Crystal & Symmetry & Case & Functional & Remark & E$_{vac}$ − E$_{VBM}$ [eV] & experiment \\
\hline
niningerite (magnesium sulphide) & - & (001) face, 10.4 Å thick & PW91 & - & 5.65 & - \\
zinc-blende mercuric selenide & F-43m & (110) face, 6.6 Å thick & WC & - & 5.32 & HgSe (F-43m): ionisation energy 5.8 eV (photoelectric threshold) \\
GaAlNP & P3m1 & (11-20) face, 5.3 Å thick & LDA & - & 5.61 & - \\
WZ indium(III) phosphide & - & (10-10) face, 7.3 Å thick & HSE06@PBE & - & 5.61 & InP (F-43m): ionisation energy 5.75 eV \\
3C-silicon carbide & - & (110) face, H-passivated thin film, t = 9.2 Å & PBE & - & 5.11 & - \\
TiSSe & R3m & 2D sheet, thickness of 3 layers & PW91 & doubtful: the smearing may have much effect on the result & 6.14 & - \\
silicon dioxide & - & (100) slab, ~8 Å thick & PBEsol & - & 8.48 & - \\
ordered Cs$_{0.5}$Rb$_{0.5}$I & - & (11-20) slab, t$_{film}$ ≈ 11 Å, surface ∥ parent {110}_cubic, outermost Rb → Na & LDA & - & 5.59 & - \\
ordered Mg$_{0.5}$Zn$_{0.5}$O & P3m1 & (11-20) face, 8.2 Å thick & HSE06@PBE & - & 7.21 & - \\
aluminum oxide & R-3 & (11-20) face, 9.6 Å thick & PBE0@PBE & - & 9.05 & - \\
ordered InSe$_{0.5}$S$_{0.5}$ & R3m & 2D sheet, thickness of 2 layers & r²SCAN+rVV10 & doubtful & 6.27 & - \\
BaLa$_{2}$HfO$_{6}$ & - & (001) slab, ~9 Å thick, indexed on the ordered crystal's axes & PBE & - & 3.97 & - \\